DFT results

MnTlKF6 [P-31c, #163] / r2SCAN+U / m_e* (∥ ab): 0.84 m₀ / electron effective mass along c: 1.2 m₀
ScOF [Pmmn, #59] / r2SCAN+rVV10 / electron m* (∥ b): 1.4 m₀ / electron m* (∥ a): 2.2 m₀ / electron effective mass along c: 4.9 m₀
NiAs2F12 [P-1, #2] / r2SCAN+U+rVV10 / electron m* (∥ a): 3.6 m₀
PuTlBr5 [C2/c, #15] / r2SCAN+rVV10 / m_e* (8° from [001]): 11 m₀ / electron m* (∥ b): 23 m₀